{"formula": "Cl-terminated (1̄11) surface of monoclinic HfO₂ with 9.2 Cl atoms per nm²", "case": "reaction Hf(CH3)2* + Cl* + CH4(g) → Hf(CH3)3* + HCl(g) at a top Hf atom (originally bonded to 4 O and 3 Cl), A = 1.31 nm² per surface cell", "xc": "r2SCAN+rVV10", "remark": "not checked against measurements; includes the strain of a crowded layer; may include a rearrangement of the surface", "ligand uptake energy (negative = exothermic) [eV]": 2.45}